## scheelite-type barium tungstate
HSE06@PBE results
calculated smallest direct gap: 6.545 eV

## orthorhombic In7P3As3Sb [Imm2, No. 44]
GW (G₀W₀@r²SCAN) results
calculated smallest direct gap: 0.498 eV